Calculated properties

Si vacancy with added 4 H near the interface of Si3N4 on Si(001), z = 1.2 Å into Si, with z = 0 at interface 1; HSE06 (remark: one site in one model; the defect moves or rebonds away from this site; includes a wider rearrangement of the stack; a nearby site is lower; a lower state of another sort isn't counted; its depth differs with its charge; not checked against measurements); energy released on binding 4 free H atoms at constant charge +2: 12.16 eV
GaN in the P63mc structure containing 6.1×10²⁰ aluminum impurities per cubic centimeter on 1.39% of the gallium lattice positions, periodically doped with neutral impurities, r2SCAN cell parameters from before doping, excluding SOC; LAK on r2SCAN geometries (remark: not checked against measurements); energy shift of the top of the valence band on doping, with the cores of the host atoms lined up: -0.011 eV; spectral weight retained by the valence band edge: 99 %; percentage contribution of aluminum to the valence band maximum (VBM): 0.1 %; CBM shift upon doping, with host-core alignment: 0.013 eV; Bloch character retained by the conduction band edge: 100 %; Al-projected weight of the conduction-band edge: 0.3 %
transition state of the gas-phase ligand exchange Co(acac)2 + AlH(CH3)2 → CoH(acac) + Al(acac)(CH3)2, quartet path, step 2 of 2; acac: acetylacetonate; ωB97X-D3(BJ); imaginary frequency magnitude: 75 cm-1; d(Co–Al) of the additional bond between the reactants: 2.83 Å; Mayer bond order of the extra cobalt–aluminum bond connecting the two reactant fragments: 0.23; q_Hirshfeld (first reactant fragment): 0.14 e; excess of spin-up over spin-down electrons on the first reactant's atoms: 2.90
reaction Ni(Me-amd)2* → Ni(Me-amd)* + Me-amd* on Ni(111), Me-amd: N,N'-dimethylacetamidinate; rev-vdW-DF2 (remark: the barrier may be too low, as DFT didn't follow the whole path); Ni-N bond length in the transition state (breaking bond): 2.97 Å; magnitude of the TS imaginary frequency with the slab atoms held fixed: 51 cm-1; Bader charge on the adsorbate in the transition state (net): -0.58 e; ΔZPE‡ (forward): -0.06 eV
4H-carborundum, pair made of a substitutional O impurity at the C site and a substitutional Be impurity at the Si site (O(C)–Be(Si)), ground-state structure at each charge state q; DD-r2SCAN (remark: not checked against measurements); relaxation volume of the defect with charge 0: -2.7 Å3; biaxial strain coefficient of the formation energy, (001) plane, tensile strain positive, charge state q = 0: 39 meV/%; strain derivative of the defect formation energy for uniaxial stress along [100] (tensile strain positive), charge state 0, minimum over defect orientations: -8 meV/%; dE_f/dε for uniaxial stress ∥ [100] (ε > 0 in tension, q = 0, max. over orientations): 62 meV/%
(101) surface of α-cristobalite SiO2 with 4.9 Q³ silanols per nm², reaction O-H* + Si3H8 → O-SiH2(SiH3)* + SiH4 (first ligand exchange), lateral cell size 1.63 nm²; HSE06-D3(BJ)//r2SCAN+rVV10; calculated E_LUMO − E_HOMO of the thin slab before the step (surface states counted): 7.75 eV; vacuum-referenced highest occupied level of the unreacted slab: -9.19 eV; lowest unoccupied eigenvalue of the slab prior to the step (E_vac = 0): -1.44 eV; calculated electronic gap of the thin slab model with its surface states in the TS structure: 4.61 eV; calculated final-state band gap E_g of the thin slab (with surface states, without any gas-phase product): 6.47 eV; top of the slab's occupied states referenced to vacuum after the step once any gaseous product has left: -7.78 eV
adsorbate-free β-Ga2O3(010), surface O atom (bonded to H and 2 Ga; 0.1 Å below the adsorbate-free surface's top heavy atom) beside reacted AsH3 (split into AsH2 (on Ga) and H (on O)), surface concentration Γ = 0.73 nm⁻²; r2SCAN on r2SCAN+rVV10 geometries (remark: the surface is metastable, as it has a lower form; other products may be lower); Bader effective charge of oxygen in the ground state: -1.27 e; Bader charge of O with the core hole (hole charge included): -0.82 e
In-Zn-O in the amorphous phase (In:Zn at. ratio 1:1), Zn atom (bonded to 4 O; 2.76 Å from the defect) at interstitial H (charge -1; as H on metal; nearest metals Zn at 1.7 Å, Zn at 1.8 Å, Zn at 2.8 Å, Zn at 3.1 Å and In at 3.5 Å); LAK on r2SCAN geometries (remark: such values missed their lab check; a learned potential made the glass; usually not the lowest form at this charge); nuclear quadrupole coupling constant C_Q of ⁶⁷Zn: -21.9 MHz
monoclinic hafnium(IV) oxide, pair made of H at an interstitial site and a substitutional W impurity at the Hf site (H(i)–W(Hf)), charge 0, spin 1/2, about C1 symmetry, nucleus: Hf with 7 O at 2.04 to 2.26 Å, 3.34 Å from the atom with the most spin; PBEsol on HSE06 geometries (remark: hardly checked against measurements for such a metal; the isotropic part lacks core polarization); A_iso(¹⁷⁷Hf): 11.2 MHz; axial part (A∥ − A_iso)/2 of the ¹⁷⁷Hf hyperfine tensor: -0.39 MHz
interstitial H near the interface of Al2O3 on Ge(001), 7.0 Å into the Ge from interface 2, the lower (001) face of Ge against Al2O3, bonded to 2 Ge at charge +1, bonded to 1 Ge at charge -1; HSE06 (remark: one site in one model; this method missed its lab check); thermodynamic transition level ε(+1/-1) relative to the Ge valence band maximum: 0.32 eV; (+1/-1) charge transition level below the CBM of Ge: 0.35 eV; (+1/-1) charge transition level above the a-Al2O3 VBM: 2.57 eV; (+1/-1) charge transition level below the CBM of amorphous Al2O3: 2.87 eV
Ge(110), with one H on each top Ge atom, after replacing 0.7 H per nm² by Cl, 1.36 nm² cell; r2SCAN+rVV10 (remark: from a provisional projection); mean ICOHP per Cl-Ge bond, added Cl with 1 Ge neighbors: -5.76 eV; average covalent bond order ICOBI between Cl and Ge for newly added Cl bonded to 1 Ge: 0.82
titanium(IV) carbide in Fm-3m, #225, Pd diffusion via vacancies, substitutional on the C site, paired with V_C; optB86b-vdW on r2SCAN geometries (remark: not checked against measurements; activation energies built on it missed their lab check); 3D migration barrier: 2.73 eV; maximum saddle-point energy of the dopant-moving jumps, with the lowest dopant–vacancy pair as zero: 0.91 eV
PtSi in Pnma, MnP-type structure, axes b < a < c, in shear on (010) along [100], other stresses relaxed; r2SCAN (remark: in r2SCAN the structure is unstable, or nearly so, even before it's strained); Cauchy shear stress τ under 21% shear deformation: 5.69 GPa; Cauchy shear stress τ under 24.5% shear deformation: 6.18 GPa; Cauchy shear stress τ under 28% shear deformation: 6.61 GPa; Cauchy shear stress τ under 29.8% shear deformation: 6.64 GPa
Ga-Zn-O in the amorphous phase (Ga:Zn at. ratio 1:5), O atom (bonded to 4 Zn; 3.07 Å from the defect) at interstitial H (charge +1; as a hydroxyl; nearest metals Zn at 2.4 Å, Zn at 2.4 Å, Zn at 2.5 Å, Zn at 2.6 Å and Zn at 2.8 Å); HSE06 on r2SCAN geometries (remark: such values missed their lab check; a learned potential made the glass; includes a lasting rearrangement of the glass); ¹⁷O quadrupolar coupling constant C_Q: 3.74 MHz
Y2Si2O7 in the amorphous state, 5 configurations, 110 atoms/cell; r2SCAN+rVV10 (remark: a learned potential made the glass); density: 4.00 g/cm³
gaseous BiH3, name: bismuth trihydride; binary-encounter-Bethe (BEB) theory on G0W0 levels//ωB97X-D3(BJ) (remark: this method missed its lab check); peak value of the total electron ionisation cross-section Q_ion: 6.54 Å²
polar Pca2_1 Hf0.5Zr0.5O2(001) slab between the (110) faces of two tungsten electrodes shorted together, 8 cation planes thick, ordered alloy, bcc W strained to fit the film, abrupt single-domain model, polarization counted from cubic fluorite, with Hf in place of all the outermost cations at its top interface, polarized away from the top interface; LDA on r2SCAN+rVV10 geometries (remark: the same calculation in HSE06 missed its lab check); E_C − E_F at the interface that the polarisation points away from: 1.18 eV; Φ_n (P pointing toward the interface): 1.70 eV; p-type SBH (polarization away from the interface): 2.82 eV; hole Schottky barrier height with polarization pointing toward the interface: 2.30 eV
HfO2/SiO2 on Si(001), O atom (bonded to 1 Si at 1.62 Å and 1 Al at 1.70 Å with an angle of 136°; bonded to the added Al; at the Si/SiO2 interface at the channel's upper face) at a Si dangling bond (backed by two Si and one O) with Al in place of the Si (charge 0; 0.7 Å into the Si from the Si/SiO2 interface at the channel's upper face) in a stack; PBEsol ΔSCF on HSE06 geometries (remark: atoms' shifts narrowly missed their lab check; one small model of the interface); O 1s BE shift vs. the same atom without the defect: -0.61 eV; O 1s binding-energy shift excluding final-state screening, vs. the same atom with no defect: -0.59 eV; core-hole screening contribution to the O 1s shift with respect to the same atom in the absence of the defect: -0.02 eV
In-Ga-O in the amorphous phase (In:Ga at. ratio 1:2), Ga atom (bonded to 4 O; 3.10 Å from the defect) at an O vacancy (charge +2; the missing O was bonded to 3 Ga; nearest metals Ga at 1.9 Å, Ga at 2.1 Å, Ga at 2.4 Å, Ga at 3.1 Å and In at 3.3 Å); LAK on r2SCAN geometries (remark: such values missed their lab check; a learned potential made the glass); ⁷¹Ga NMR quadrupolar coupling parameter C_Q: 11.3 MHz
V_O + N near the interface of a-HfO2 on a-InGaZn4O7, z = 0.9 Å into amorphous InGaZn4O7, with z = 0 at interface 2; HSE06 (remark: one site in one model; shallow levels aren't counted; the defect moves or rebonds away from this site; includes a wider rearrangement of the stack; a more oxidized form may be more stable); stable charge state at the a-InGaZn4O7 VBM: 5 e
Ni2Al3 in P-3m1, Cu migration by the vacancy mechanism, on Al's site, paired with a vacancy of Al, rich limits set by the pure elements or spontaneous vacancies, ignoring other compounds; PBEsol on r2SCAN geometries (remark: the same calculation in r2SCAN missed its lab check; diffusion in real samples may be far faster); E_a for diffusion, equilibrium c_v, Ni-rich: 3.13 eV; E_a for diffusion, equilibrium c_v, Al-rich: 4.16 eV
vanadium disilicide in P6_222, #180, He trapped at a vacancy of V; RPBE on rescaled r2SCAN geometries (remark: not checked against measurements); common logarithm of the vacancy content per matrix atom that puts half of the He in He–vacancy complexes at 100 °C: -49.4; common logarithm of the vacancy content per matrix atom that puts half of the He in He–vacancy complexes at 400 °C: -27.3; common logarithm of the vacancy content per matrix atom that puts half of the He in He–vacancy complexes at 800 °C: -17.0
gaseous MnCp(CO)(PH3), name: carbonyl(cyclopentadienyl)(phosphine)manganese; ωB97M-V//ωB97X-D3(BJ) (remark: not checked against measurements); vertical detachment energy of the anion: 0.82 eV
rhenium in P6_3/mmc, #194, N hopping between interstitial positions, in the (001) plane, where transport is slowest; RPBE + harmonic transition-state theory on rescaled r2SCAN geometries and vibrations (remark: the same calculation in r2SCAN missed its lab check on diffusivities); log10 of the diffusion coefficient in m²/s at 100 °C: -30.3; log10 of the diffusion coefficient in m²/s at 400 °C: -19.3; log10 of the diffusion coefficient in m²/s at 800 °C: -14.1; apparent activation energy of the diffusion coefficient at 400 °C: 1.84 eV; common logarithm of the diffusion frequency factor D₀ in m²/s at 400 °C: -5.5